Computed values

Within LAK on r²SCAN geometries, an O atom (bonded to 2 In, 1 Ga and 1 Zn; 2.89 Å from the defect) at interstitial H (charge -1; as H on metal; nearest metals Zn at 1.7 Å, In at 1.9 Å, Zn at 2.6 Å, Ga at 2.8 Å and Ga at 3.0 Å) in a-InGaZnO4 model prepared by cooling at 270 K/ps (remark: such values missed their lab check; a learned potential made the glass; usually not the lowest form at this charge; the sign means little, as η is near 1) is found to have a ¹⁷O quadrupolar coupling constant C_Q of -2.70 MHz.